DFT results

ε-molybdic anhydride, +4.5% biaxial strain parallel to (001)
functional: rVV10
energy relative to the unstrained cell: 27.34 meV/atom
mean in-plane stress, positive in tension: 6.793 GPa

CuNiSb2 in P-3m1
functional: vdW-DF-C09
density of states within about 0.2 eV of the Fermi level: 0.389 states/eV per atom
mean Fermi velocity: 7.234 10⁵ m/s

VIr3 in Pm-3m
functional: LDA
density of states within about 0.2 eV of the Fermi level: 0.567 states/eV per atom
mean Fermi velocity: 4.679 10⁵ m/s

Al3NPAs in Imm2, at a pressure of 10 GPa
functional: r2SCAN
remark: without LO-TO splitting
highest zone-center phonon frequency: 586 cm⁻¹

TiRh2In in Fm-3m, lattice fixed to that of MgRh2In
functional: HSE06
lowest optical phonon at the zone centre (negative if imaginary): 142.5 cm⁻¹

Sr2Ca2Mg2P2BiSb in Cm
functional: PBEsol
hole mass (harmonic mean over directions): 0.354 m_e
shear modulus (Hill average): 25.40 GPa
Young's modulus (Hill average): 63.10 GPa
highest zone-centre vibration of the computed cell: 307.8 cm⁻¹
energy of mixing from SrCaMgPSb and SrCaMgPBi in the Cmc21 structure: 0.934 meV/atom
Poisson's ratio (Hill average): 0.242

CsRbLiRhBr6 in P3m1, +3% biaxial strain parallel to (11-20)
functional: PBEsol
static dielectric constant: 8.5

Fr2WOCl5 in I4mm, +3% biaxial strain parallel to (001)
functional: r2SCAN
remark: without LO-TO splitting
highest zone-center phonon frequency: 976 cm⁻¹

PdNiF6 in R-3
functional: MACE-MPA-0 (machine-learned potential)
lowest optical phonon at the zone centre (negative if imaginary): 123.3 cm⁻¹

Pb2GeSn in Pmm2, at a pressure of 1.5 GPa
functional: PBEsol
volume: 33.5 Å³ per atom

CsRbSe in P42/mmc
functional: PBEsol
lowest optical phonon at the zone centre (negative if imaginary): 39.62 cm⁻¹
mean electronic relative permittivity: 3.552
long-wavelength refractive index (mean over directions): 1.885

ZrCuAg in I4mm
functional: PET-OMAD-S (machine-learned potential)
elastic constant C11: 126.8 GPa
elastic constant C12: 132.6 GPa
elastic constant C13: 109.0 GPa
elastic constant C33: 181.1 GPa
elastic constant C44: 57.91 GPa

LaBi2O4Br in P4/mmm
functional: PBE0-1/3+SOC
theoretical smallest direct gap: 3.925 eV

SrCu in R-3m
functional: r2SCAN
lattice constant a: 4.301 Å
lattice constant c: 23.41 Å
density: 4.016 g/cm³
mean distance to the nearest neighbour: 2.831 Å

TlSnBr3 in R3c
functional: vdW-DF-cx
remark: doubtful: it relaxed to a cell whose proportions differ from the given one's by over 8%
formation energy: -1.10 eV per atom

YSn in P21/m
functional: SG4
density of states within about 0.4 eV of the Fermi level: 0.549 states/eV per atom